SrPdAuSn2 [P4/nmm, No. 129] | HSE06 | calculated VBM–CBM gap: 0.00 eV
β-TaNO [P2_1/c, No. 14], (100) slab, film 14.7 angstroms in thickness | r2SCAN | electron affinity: 5.08 eV
SrLu2O4 (strontium lutetium oxide) [Fddd, No. 70], substitutional K on the Sr site, on 1 of 4 sublattice sites | vdW-DF-C09 | net magnetic moment of the simulation cell (spin only): 1 μ_B | maximum spin magnetic moment on a single atom: 0.129 μ_B
MnP-type nickel monogermanide, (001) slab, film 5.7 angstroms in thickness | PBEsol | surface formation energy: 1.62 J m-2
BaLaZnNbO6 [P1, No. 1], neutral vacancy on the O sublattice (site 5 of 6), 40-atom host supercell, chemical potentials taken from the elemental phases | r²SCAN+rVV10 | ΔE_f: 5.80 eV
LaZn2In, (001) surface slab, roughly 8 angstroms thick, using the ordered phase's crystallographic axes, outermost indium atoms replaced by aluminum | BEEF-vdW | electron work function: 3.48 eV
PbSnSe2 [Cmmm, No. 65] | PET-OMAD-S (machine-learned potential) | average volume per atom: 27.4 Å^3/atom
Mg2Cd3Te5 [Cm], neutral Mg vacancy (site 2 of 2), 30-atom cell, from the pure elements | LDA (remark: doubtful: it includes the strain energy of another functional's geometry) | ΔE_f: 3.86 eV